Simulation summary

r2SCAN+rVV10 with HSE06 band edges gives Ag vacancy in AgCu2NbSe4 (P-42m) (in the growth that favours it most) a formation energy (charge 0, Fermi level at VBM) of 1.16 eV and a formation energy (charge -1, Fermi level at VBM) of 1.38 eV.

DFT-HSE06 gives the (010) facet of CaZnFe(AsO4)2(O2) (P-1, No. 2) (top layer Ca (out of CaFe), then O, from the bulk band edges) an electron affinity of 4.4 eV.

DFT-HSE06 gives the Ti(Hf)–V(Hf) pair in HfO2 (Pca2_1, No. 29) (remark: Ti_Hf–v_Hf(-4) may not be converged; Ti_Hf–v_Hf(-5) may not be converged; Ti_Hf–v_Hf can rearrange into a lower defect) a (4-/5-) defect level above the top of the valence band of 4.67 eV and a (4-/5-) defect level below the bottom of the conduction band of 1.41 eV.

DFT-r2SCAN predicts that the (11-20) surface of La5Ru19P12 (P-62m) (ending in 2 P over 2 P and 2 Ru and, on the other side, ending in 2 P over Ru) has a mean E_surf of 1.90 J/m² and a mean direction-averaged surface stress (tensile positive) of 1.6 N/m.

DFT-HSE06 gives V(Ge) in RhGeTe (Pbca, No. 61) an acceptor ionization energy (0/-) of 0.57 eV, a (0/-) defect level below the bottom of the conduction band of 0.09 eV, a (-/2-) defect level above the top of the valence band of 0.64 eV and a (-/2-) defect level below the bottom of the conduction band of 0.03 eV.

DFT-r2SCAN predicts that a EuMn2As2(0001) slab (P-3m1, No. 164) (top layer Mn, then As and Eu) has a workfunction of 3.3 eV.

r2SCAN+rVV10 predicts that a CuGaGeTe4(100) slab (I-4, No. 82) (top layer 2 Te, then CuGaGe) has a direction-averaged surface stress (tensile positive) of 0.3 N/m.

r2SCAN with HSE06 band edges predicts that Eu(La) in BaLa2ZnO5 (I4/mcm, No. 140) (at the allowed chemical potentials that minimize its formation energy) has a defect formation enthalpy with the Fermi energy at midgap of 0.12 eV.

DFT-r2SCAN gives a NiIrCuGa(100) slab (F-43m, No. 216) (top layer half a layer of CuGa, then NiIr) a direction-averaged surface stress (tensile positive) of 3.5 N/m.

DFT-r2SCAN predicts that a Heusler Co2TiSi(111) slab (top layer half a layer of Ti, then Co) has a site-projected magnetic moment of the outermost Co atoms of 0.98 μB.

DFT-r2SCAN gives a self-trapped electron in Ca2V2O7 (C2/m) an E_ST of 0.57 eV, a level depth from the CBM (E_CBM − E) of 1.36 eV, a structural distortion energy ΔE_dist of 0.79 eV and an activation energy for hopping of 0.24 eV.

r2SCAN on a learned potential's paths gives O diffusion via vacancies in Ruddlesden-Popper Sr2TiO4 (I4/mmm, No. 139) (ion charge: -2, path: the easiest) a migration energy barrier of 0.62 eV.